At the r²SCAN level, Zn<sub>4</sub>Sc<sub>3</sub>Ge<sub>4</sub> (space group C2/m) shows a scandium 3d density of states at the Fermi energy per eV per scandium atom of 0.68, a zinc 3d density of states at the Fermi energy per eV per zinc atom of 0.009, a germanium 4s density of states at the Fermi energy per eV per germanium atom of 0.018 and a germanium 4p density of states at the Fermi energy per eV per germanium atom of 0.13.

According to r2SCAN+rVV10, RhBi2 (space group Pnnm) has a rhodium 4d density of states at the Fermi energy per eV per rhodium atom of 0.30, a bismuth 6s density of states at the Fermi energy per eV per bismuth atom of 0.024 and a bismuth 6p density of states at the Fermi energy per eV per bismuth atom of 0.26.

According to r²SCAN, FeZr<sub>5</sub>Sb<sub>2</sub> (space group I4/mcm) has a zirconium 4d density of states at the Fermi energy per eV per zirconium atom of 0.98, an iron 3d density of states at the Fermi energy per eV per iron atom of 0.70, an antimony 5s density of states at the Fermi energy per eV per antimony atom of 0.011 and an antimony 5p density of states at the Fermi energy per eV per antimony atom of 0.11.

According to r²SCAN, Pd<sub>5</sub>Rh<sub>2</sub>La<sub>4</sub> (space group P2/m) has a lanthanum 5d density of states at the Fermi energy per eV per lanthanum atom of 0.36, a lanthanum 4f density of states at the Fermi energy per eV per lanthanum atom of 0.035, a rhodium 4d density of states at the Fermi energy per eV per rhodium atom of 0.27 and a palladium 4d density of states at the Fermi energy per eV per palladium atom of 0.10.